Simulation summary

Within SevenNet-l3i5 (machine-learned potential), La$_2$ZnO$_2$ in I4/mmm, No. 139 (remark: without LO-TO splitting) is found to have a top zone-centre optical mode of 418 cm^-1. Ga4AlN2As3 in R3m (+0.5% biaxial strain in the (0001) plane) was studied in r2SCAN (remark: without LO-TO splitting), where its top zone-centre optical mode equals 691 cm^-1. ordered Sr$_{0.75}$Ca$_{0.25}$Se$_2$ in P2, No. 3 (+1.6% uniaxial strain along [001]) was studied in HSE06 (remark: without LO-TO splitting), where its top zone-centre optical mode equals 263 cm^-1. Within PET-OMat-S (machine-learned potential), Y$_2$Ni$_4$SnSi$_3$ in Amm2, No. 38 (remark: without LO-TO splitting) is found to have a top zone-centre optical mode of 412 cm^-1. W$_3$MoS$_5$Se$_3$ in P3m1, No. 156 was studied in HSE06+D3(BJ) (remark: without LO-TO splitting), where its top zone-centre optical mode equals 497 cm^-1. MgGeN$_2$ in R3m, No. 160 (+0.5% uniaxial strain along [0001]) was studied in r2SCAN (remark: without LO-TO splitting), where its top zone-centre optical mode equals 834 cm^-1. Within PBEsol, AgZn$_2$AlS$_4$ in I$\bar{4}$2m, No. 121 (remark: without LO-TO splitting) is found to have a top zone-centre optical mode of 441 cm^-1. InGaAl₂N₄ in I4̄, no. 82 ((001) in-plane biaxial strain of +1.5%) was studied in CHGNet 0.3.0 (machine-learned potential) (remark: without LO-TO splitting), where its top zone-centre optical mode equals 601 cm^-1.